Computed values

Q: What does r2SCAN on r2SCAN+rVV10 geometries give for a free-standing (11-20) film of 6 cation layers cut from α (corundum, R-3c) Ga2O3 (indexed on a 5.0 × 5.0 × 13.4 Å cell, with 4 H2O taken up on each face per 39 Å² cell) (remark: not checked against measurements)?
A: The energy relative to the bulk β (C2/m) phase and free H2O at 0 K is -72.9 meV per cation and the energy of the crystal that it was cut from relative to the bulk β (C2/m) phase is 28.6 meV per cation.